Calculated properties

Q: What does the single-layer tool (HSE06, on r2SCAN+rVV10's structure) give for MoPo$_2$ in P6$_3$/mmc, hexagonal?
A: The E$_g$ (HSE06, freestanding monolayer) is 1.36 eV.

Task: estimate the r2SCAN result for Ni$_2$Gd$_3$B$_2$N$_3$ (110) in I4/mmm, tetragonal.
Answer: surface energy σ 1.44 J/m²

Q: What does a learned potential (on structures that it relaxed and DFT didn't) give for Ni2FeTaO6 in R3 (ion: Cu, by: interstitial, directions: 1)?
A: The MLIP migration barrier of interstitial Cu along the lowest-energy path is 0.91 eV.

Q: What does PBEsol give for CsCl-type RhIn in Pm-3m?
A: The volumetric mass density is 11.15 g/cm³, the energy above the convex hull of competing phases is -44 meV atom⁻¹ and the D(E$_F$) is 0.70 per eV per atom.

Q: What does r2SCAN give for WGeSi in P4/nmm, tetragonal?
A: The average volume per atom is 15.0 A^3/atom.

Task: estimate the HSE06 result for Zn$_2$PCl in P2$_1$2$_1$2$_1$, orthorhombic.
Answer: ΔH$_f$ -0.66 eV atom⁻¹

Q: What does r2SCAN+rVV10 give for Nb$_2$TiS$_6$ (0001) in P3m1, trigonal?
A: The surface energy σ is 0.19 J/m².

Q: What does HSEsol give for Zn$_2$CaSb$_2$ in P$\bar{3}$m1, trigonal?
A: The total magnetic moment per atom is 0.00 μB per atom.